Simulation summary

Q: What does HSE06+D3 give for wurtzite gallium arsenide (No. 186)?
A: The calculated E_gap is 1.52 eV.
In experiments on GaAs (zincblende, F-43m), the band gap is 1.43 eV.

Task: estimate the hybrid DFT (HSE06) result for Ba2HfTiO6 (No. 225).
Answer: calculated E_gap 4.03 eV
Experiment gives BaHf0.5Ti0.5O3 (alloy, amorphous) an optical gap of 4.6 eV (film, direct allowed transition fit, spectroscopic ellipsometry).

Task: estimate the DFT (r2SCAN) result for ScTaGe (No. 139) (remark: the magnetic order is undecided).
Answer: net magnetic moment μ 0.00 Bohr magnetons per atom

Q: What does DFT (r2SCAN) give for a (100)-oriented Mg3TiO4 surface (No. 221)?
A: The Cl adsorption energy (r2SCAN) is -3.01 eV.